DFT results

crystal, system, functional, remark, result
surface reaction CHC_ads → CH_ads + C_ads over Ir(211), -, RPBE//rev-vdW-DF2, -, activation barrier from the adsorbed reactant 1.32 eV
reaction Ru(tmm)(CO)3* → Ru(CO)3* + tmm* on Ru(0001) precovered with 3.8 NH per nm², "1.59 nm² cell, tmm: trimethylenemethane", rev-vdW-DF2, "this method missed its lab check on clean surfaces' barriers; an adsorbed state may be short-lived; the barrier may be too high, as the path starts above the reactants' lowest state; DFT didn't follow the whole path", activation barrier from the adsorbed reactant 0.86 eV
N₂H₄* dissociation to 2 NH₂* on the Mo(110) surface covered with 12.5 NH per nm², surface cell area 1.12 nm², rev-vdW-DF2, "this method missed its lab check on clean surfaces' barriers; the barrier may be too high, as the path starts above the reactants' lowest state", "activation barrier from the adsorbed reactant 1.09 eV; reverse activation barrier from the separately adsorbed products 3.49 eV; energy of the transition state relative to the gas-phase reactant 0.35 eV; energy of the transition state less that on the clean surface, both relative to the gas 1.80 eV"
MoNBr₃* → MoNBr₂* + Br* on the Mo/N-terminated β-Mo₂N(001) surface, -, rev-vdW-DF2, "this method missed its lab check; the barrier may be far too high, as the path may not begin at the reactant's lowest pose", activation barrier from the adsorbed reactant 0.33 eV
Br transfer to the surface (SiH₃Br* → SiH₃* + Br*) on the Si-terminated C54-TiSi₂(111) slab with a preadsorbed Si adlayer of 17.6 atoms nm⁻², surface cell area 1.36 nm², r²SCAN+rVV10//rev-vdW-DF2, the same calculation in rev-vdW-DF2 missed its lab check on clean surfaces' barriers; the surface itself rearranges; the layer rearranges into a lower form than its reference; the layer has a lower arrangement that the search missed; counts from the reactant's rearranged layer; the search may have missed a lower arrangement of the layer, activation barrier from the adsorbed reactant 0.29 eV; reverse activation barrier from the separately adsorbed products 1.88 eV
reaction Al(CH3CH(CH2)CH3)(EtCp)* → Al(EtCp)* + CH3CH(CH2)CH3* on Al/Co-terminated CoAl(110), -, r²SCAN+rVV10//rev-vdW-DF2, the same calculation in rev-vdW-DF2 missed its lab check; the program warned about an electronic state; the slab's lower magnetic state isn't used, activation barrier from the adsorbed reactant 0.89 eV
reaction Ru(PF₃)₂* → Ru(PF₃)* + PF₃* on Ru/Si-terminated CsCl-type RuSi(110), -, RPBE//rev-vdW-DF2, an earlier saddle may be higher, activation barrier from the adsorbed reactant 1.26 eV
Cl loss from SiCl₂N(C(CH₃)(NCH(CH₃)₂))(CH(CH₃)₂)* to give SiClN(C(CH₃)(NCH(CH₃)₂))(CH(CH₃)₂)* + Cl* on CoSi(100) (Co/Si-terminated), -, rev-vdW-DF2, this method missed its lab check, activation barrier from the adsorbed reactant 0.47 eV
decomposition of surface-bound CH₃CH(CH₃)NC(CH₃)NC(CH₃)₂O to surface-bound CH₃CH(CH₃)NC(CH₃)NC(CH₃)CH₃ and oxygen adatom on Cu(111), -, r²SCAN+rVV10//rev-vdW-DF2, the same calculation in rev-vdW-DF2 missed its lab check, activation barrier from the adsorbed reactant 1.00 eV
reaction Al(C2H5)(MeCp)* → Al(MeCp)* + C2H5* on Al/Sc-terminated Al3Sc(111), -, optB88-vdW//rev-vdW-DF2, the same calculation in rev-vdW-DF2 missed its lab check, activation barrier from the adsorbed reactant 0.66 eV
"H loss from SiHOC(CH₃)(CHC(CH₃)(O))* to form SiOC(CH₃)(CHC(CH₃)(O))* + H* on PtSi(011) (Si-terminated, axis convention b < a < c)", -, RPBE//rev-vdW-DF2, -, activation barrier from the adsorbed reactant 0.52 eV
the reaction SiHCl* → SiH* + Cl* on Si-terminated CoSi2(111), -, RPBE//rev-vdW-DF2, "the barrier may be too low, as DFT didn't follow the whole path", activation barrier from the adsorbed reactant 0.89 eV
reaction Ir(C2H4)2(Cp)* → Ir(cyclo[CCHCHCHCH])(C2H4)2* + H* on Si-terminated IrSi(011) (axes b < a < c), -, optB88-vdW//rev-vdW-DF2, "the same calculation in rev-vdW-DF2 missed its lab check; an adsorbed state has a lower form, perhaps behind a barrier", activation barrier from the adsorbed reactant 0.67 eV
reaction Rh(acac)(cod)* → Rh(cod)* + acac* on Rh(111) precovered with 3.8 NH per nm², "1.57 nm² cell, acac: acetylacetonate, cod: 1,5-cyclooctadiene", rev-vdW-DF2, this method missed its lab check on clean surfaces' barriers; DFT didn't follow the whole path, activation barrier from the adsorbed reactant 0.35 eV
dissociation of adsorbed PO into adsorbed O and P on Al-terminated Al₃Ti(110), -, r²SCAN+rVV10//rev-vdW-DF2, the same calculation in rev-vdW-DF2 missed its lab check; the saddle is mainly another motion than the bond's breaking, activation barrier from the adsorbed reactant 0.11 eV
the reaction Ta(N(CH3)2)3(NH)* → Ta(N(CH3)2)3N* + H* on N-terminated ε-TaN(10-11), -, r²SCAN+rVV10//rev-vdW-DF2, the same calculation in rev-vdW-DF2 missed its lab check, activation barrier from the adsorbed reactant 1.28 eV
reaction Al(Cp)* → Al* + (Cp)* on Al-terminated RuAl(100), -, RPBE//rev-vdW-DF2, DFT didn't follow the whole path, activation barrier from the adsorbed reactant 0.58 eV; energy of the transition state relative to the gas-phase reactant 0.16 eV
surface reaction CH₂C_ads → CH₂_ads + C_ads at the Si-terminated (101̄2) surface of NbSi₂, -, optB88-vdW//rev-vdW-DF2, the same calculation in rev-vdW-DF2 missed its lab check, activation barrier from the adsorbed reactant 1.14 eV
the reaction SiI2CH3* → CH3* + SiI2* on Si-terminated ZrSi2(021) (axes c < a < b), -, r²SCAN+rVV10//rev-vdW-DF2, "the same calculation in rev-vdW-DF2 missed its lab check; only an estimate, as no saddle converged", activation barrier from the adsorbed reactant 1.63 eV
reaction Al(Me-amd)Cl2* → AlCl2* + Me-amd* on Al-terminated θ-CuAl2(001), "Me-amd: N,N'-dimethylacetamidinate", optB88-vdW//rev-vdW-DF2, the same calculation in rev-vdW-DF2 missed its lab check, activation barrier from the adsorbed reactant 0.52 eV; energy of the transition state relative to the gas-phase reactant -1.51 eV
reaction Ti(N(CH3)2)2(NH)Cl* → Ti(N(CH3)2)2(NH)* + Cl* on N/Ti-terminated TiN(100), -, r²SCAN+rVV10//rev-vdW-DF2, the same calculation in rev-vdW-DF2 missed its lab check, activation barrier from the adsorbed reactant 1.19 eV
the reaction SiHCH3* → SiCH3* + H* on Si-terminated MnP-type RhSi(011) (axes b < a < c), -, r²SCAN+rVV10//rev-vdW-DF2, the same calculation in rev-vdW-DF2 missed its lab check, activation barrier from the adsorbed reactant 0.35 eV
reaction Al(CH3)* → Al* + CH3* on Al-terminated γ-TiAl(110), -, r²SCAN+rVV10//rev-vdW-DF2, the same calculation in rev-vdW-DF2 missed its lab check; the energy of spin polarization is rev-vdW-DF2's; the slab's lower magnetic state isn't used, activation barrier from the adsorbed reactant 1.40 eV
surface reaction CH₃N(CH₂)CCHN(CH₂)CH₂* → CH₃N(CH)CCHN(CH₂)CH₂* + H* on the Ni-terminated δ-Ni₂Si(100) surface (axes b < a < c), -, optB88-vdW//rev-vdW-DF2, the same calculation in rev-vdW-DF2 missed its lab check, activation barrier from the adsorbed reactant 0.62 eV
the reaction Al(C2H5)(acac)* → Al(C2H5)* + acac* on Al/Ni-terminated NiAl(110), acac: acetylacetonate, r²SCAN+rVV10//rev-vdW-DF2, the same calculation in rev-vdW-DF2 missed its lab check, activation barrier from the adsorbed reactant 1.22 eV
"Cl atom transfer from adsorbed SiBrCl to the Si-terminated (112) surface of tetragonal MoSi₂, leaving SiBr*", -, r²SCAN+rVV10//rev-vdW-DF2, the same calculation in rev-vdW-DF2 missed its lab check, activation barrier from the adsorbed reactant 0.35 eV
splitting of SiBr₃N(CH₃)₂* into N(CH₃)₂* and SiBr₃* on the TaSi₂(101̄2) surface with silicon as the outermost layer, -, RPBE//rev-vdW-DF2, "the reactant is unbound in this method, so this means little", activation barrier from the adsorbed reactant 1.29 eV
the reaction SiH3SiH2* → SiH3* + SiH2* on Si-terminated TiSi(210) (axes b < c < a), -, r²SCAN+rVV10//rev-vdW-DF2, the same calculation in rev-vdW-DF2 missed its lab check, activation barrier from the adsorbed reactant 1.00 eV